gas-phase dissociation W(CO)5(SMe2)⁺ → W(CO)4(SMe2) + CO⁺ by ωB97M-V//ωB97X-D3(BJ) (remark: not checked against measurements; far from the other functionals) → dissociation energy D_0 8.78 eV
the gas-phase dissociation P(NEtMe)2(OH)⁺ → P(NEtMe)2⁺ + OH by ωB97M-V//ωB97X-D3(BJ) (remark: not checked against measurements) → dissociation energy D_0 2.29 eV
gas-phase dissociation YCp2Br⁻ → YCpBr⁻ + Cp by ωB97M-V//ωB97X-D3(BJ) (remark: not checked against measurements) → dissociation energy D_0 4.25 eV
gas-phase dissociation InMe2(iPr-amd)⁻ (rearranged) → InMe2 + iPr-amd⁻, iPr-amd: N,N'-diisopropylacetamidinato by ωB97M-V//ωB97X-D3(BJ) (remark: not checked against measurements; the ion is at best metastable) → dissociation energy D_0 1.71 eV
gas-phase dissociation AsMe2(OiPr)⁺ → AsMe2 + OiPr⁺ (rearranged) by ωB97M-V//ωB97X-D3(BJ) (remark: not checked against measurements) → dissociation energy D_0 0.68 eV
gas-phase dissociation HfCl4(NCMe)⁻ (rearranged) → HfCl4⁻ + MeCN, NCMe: acetonitrile by ωB97M-V//ωB97X-D3(BJ) (remark: not checked against measurements; the ion may have a lower form) → dissociation energy D_0 0.86 eV
gas-phase dissociation MgCl(NEtMe)⁺ → MgCl + NEtMe⁺ (rearranged) by ωB97M-V//ωB97X-D3(BJ) (remark: not checked against measurements) → dissociation energy D_0 0.70 eV
gas-phase dissociation Hf(NHtBu)(OMe)3⁺ → Hf(OMe)3 + NHtBu⁺ (rearranged) by ωB97M-V//ωB97X-D3(BJ) (remark: not checked against measurements) → dissociation energy D_0 1.77 eV
gas-phase dissociation PdCp2⁺ → PdCp⁺ + Cp by ωB97M-V//ωB97X-D3(BJ) (remark: not checked against measurements; a structure keeps a stray imaginary mode) → dissociation energy D_0 3.27 eV
the gas-phase dissociation dmap⁺ (rearranged) → (CH3)2NCH2CHO⁺ + CH3, parent molecule: 1-dimethylamino-2-propoxyl radical by ωB97M-V//ωB97X-D3(BJ) (remark: not checked against measurements) → dissociation energy D_0 4.00 eV
gas-phase dissociation Ti(NCO)(NMe2)3⁻ → Ti(NMe2)3⁻ + NCO by ωB97M-V//ωB97X-D3(BJ) (remark: not checked against measurements; a ground state's spin is unsure) → dissociation energy D_0 5.78 eV
gas-phase dissociation CoCp(vtms)⁺ → Co(vtms)⁺ (rearranged) + Cp, vtms: vinyltrimethylsilane by ωB97M-V//ωB97X-D3(BJ) (remark: not checked against measurements; a ground state's spin is unsure) → dissociation energy D_0 3.00 eV
gas-phase dissociation Ni(OH)(iPr-amd)⁺ → Ni(iPr-amd) + OH⁺, iPr-amd: N,N'-diisopropylacetamidinato by ωB97M-V//ωB97X-D3(BJ) (remark: not checked against measurements; a ground state's spin is unsure) → dissociation energy D_0 9.54 eV
gas-phase dissociation Fe(iPr-amd)2⁺ → Fe(iPr-amd)⁺ + iPr-amd, iPr-amd: N,N'-diisopropylacetamidinato by ωB97M-V//ωB97X-D3(BJ) (remark: not checked against measurements) → dissociation energy D_0 3.91 eV
the gas-phase dissociation Co(CO)2(NO)(thf)⁺ → Co(CO)2(thf)⁺ + NO, thf: tetrahydrofuran by ωB97M-V//ωB97X-D3(BJ) (remark: not checked against measurements; spin-contaminated) → dissociation energy D_0 0.78 eV